First-principles data

1. Co2Ni (I41/amd, tetragonal): r²SCAN density of states within about 0.4 eV of the Fermi level 0.867 states/eV per atom, spin polarisation near the Fermi level -70.43 %, largest spin moment on one atom 1.928 μB
2. Hf2Ge (I4/mcm, tetragonal): r²SCAN density of states within about 0.4 eV of the Fermi level 0.385 states/eV per atom
3. Hf4Zr2TiN7 (R3m, rhombohedral), O substituting for N (site 4 of 7), 14.3% O-doped: SCAN density of states within about 0.4 eV of the Fermi level 0.332 states/eV per atom
4. Rh5AuIn4 (P4/mmm), neutral In vacancy (14-fold site), 40-atom cell: r²SCAN density of states within about 0.4 eV of the Fermi level 0.582 states/eV per atom